When orthorhombic Hf$_{3}$CoGe$_{2}$ (space group Pnma, orthorhombic) is calculated with PET-OMat-S (machine-learned potential), the compression modulus is 140 GPa.

We ran SCAN+rVV10 on hexagonal GdInO$_{3}$ (space group P6$_{3}$cm, hexagonal) and found that its calculated largest eigenvalue gap in the neighborhood of the Fermi level is 2.190 eV and its calculated HOMO-LUMO energy gap ΔE$_{HL}$ is 2.190 eV.

When substitutional Au on the Co site in cubic VIrCoGa (space group F-43m, cubic) (1 in 8) is calculated with PBEsol+DMFT, the largest paramagnetic-state d-shell local moment at long times is 1.303 μ_B and the max. instantaneous d moment is 1.891 μ_B.

When substitutional Y on the Sc site (next to 3 As, 2 S and 1 Sb) in triclinic Sc$_{6}$SbAs$_{3}$S$_{2}$ (space group P-1, triclinic) (1 in 18) is calculated with PET-OMAD-S (machine-learned potential), the energy of substitution is -0.2 eV.

When Co2Pt2Ni3 (space group R3m) is calculated with SevenNet-l3i5 (machine-learned potential), the compression modulus is 204 GPa.

When the hexagonal BaPdP (11-20) surface (space group P-6m2, hexagonal) (6.2 Å film) is calculated with r2SCAN+SOC, the work function is 2.8 eV.

We ran HSE06 on the (10-10) surface of TaMoAs2 (space group P-3m1) (8.6 Å film) and found that its calculated band gap is 0.0 eV.

We ran MS2 on orthorhombic Sn$_{2}$PbTeO$_{4}$Br$_{2}$ (space group Amm2, orthorhombic) and found that its electron effective mass m* is 0.54 m0.

When Au substituting for Ir in LaTa2Ir2 (space group I4/mmm) (1 in 10) is calculated with r2SCAN+rVV10+SOC, the DOS within ~0.4 eV of E$_{F}$ is 0.613 states/eV per atom.

We ran rev-vdW-DF2 on hexagonal GaB$_{5}$N$_{6}$ (space group P-62m, hexagonal) (remark: doubtful: the cell and its end members may not have kept one structure) and found that its mixing energy relative to BN and GaN in the P-6m2 structure is 152.4 meV per atom.

We ran r²SCAN on a neutral W-on-Al antisite defect in trigonal W$_{2}$Mo$_{3}$AlN$_{6}$ (space group P3m1, trigonal) (48-atom cell) and found that its DOS within ~0.4 eV of E$_{F}$ is 0.522 states/eV per atom.

We ran PET-OMAD-S (machine-learned potential) on Ba2STe (space group Pmmn) and found that its V/N is 37 Å^3/atom.

We ran GFN1-xTB (tight binding) on a neutral Sn-on-Ge antisite defect (site 2 of 5) in orthorhombic SnSi$_{4}$Ge$_{5}$ (space group Imm2, orthorhombic) (30-atom cell) and found that its calculated HOMO-LUMO energy gap ΔE$_{HL}$ is 0.118 eV.

When RuIrO4 (space group Cmmm) is calculated with SevenNet-l3i5 (machine-learned potential), the enthalpy of formation is -0.9 eV atom⁻¹.

When the cubic TiTaFeCo (110) surface (space group F-43m, cubic) (6.3 Å film) is calculated with PBEsol+DMFT, the largest paramagnetic-state d-shell local moment at long times is 0.521 μ_B, the max. instantaneous d moment is 1.798 μ_B and the ratio of the quasiparticle effective mass to the band mass is 1.406.

When substitutional P on the Sb site (site 2 of 4) in monoclinic CdAl$_{4}$Sb$_{4}$S (space group Cm, monoclinic) (1 in 12) is calculated with r²SCAN, the energy of substitution is -0.6 eV.

We ran PBEsol on the orthorhombic IrAgGe$_{2}$ (100) surface (space group Pmn2$_{1}$, orthorhombic) (3.7 Å film) and found that its average nearest-neighbor distance is 2.524 angstrom, its distance between the top and bottom atomic planes of the slab is 2.753 angstrom and its minimum atomic pair distance r$_{min}$ is 2.523 angstrom.

We ran PBEsol on the tetragonal Mg$_{2}$SnSiP$_{4}$ (100) surface (space group I-4, tetragonal) (5.8 Å film) and found that its surface energy per unit area is 0.7 J m⁻².

We ran HSE06 on substitutional O on the N site in a sheet of AlB$_{2}$N$_{3}$ (16.7% O) and found that its calculated largest eigenvalue gap in the neighborhood of the Fermi level is 2.151 eV, its calculated HOMO-LUMO energy gap ΔE$_{HL}$ is 1.850 eV, its total magnetization of the cell is 1 μ_B and its maximum site-projected spin moment is 0.118 μ_B.

When the (010) surface of RbHg2InTe4 (space group I222) (8.8 Å film) is calculated with rev-vdW-DF2, the electron affinity (EA) is 3.7 eV.

When the (10-10) surface of MgCd2Se3 (space group P-3m1) (6.8 Å film) is calculated with LDA, the calculated band gap is 0.8 eV.

When the (110) surface of Ca2ZnGa6 (space group C2/m) (20.1 Å film) is calculated with HISS, the work function is 3.3 eV.

We ran rMS-RPBEl on the monoclinic Hg$_{3}$S$_{2}$Se (010) surface (space group Cc, monoclinic) (6.3 Å film) and found that its electron affinity (EA) is 4.4 eV.

When a neutral O vacancy in quadruple perovskite Fe$_{4}$Cu$_{3}$CdO$_{12}$ (40-atom cell) is calculated with r²SCAN, the DOS within ~0.4 eV of E$_{F}$ is 0.196 states/eV per atom, the near-E$_{F}$ spin polarization is 6.53 %, the total magnetization of the cell is 27.99 μ_B and the maximum site-projected spin moment is 3.660 μ_B.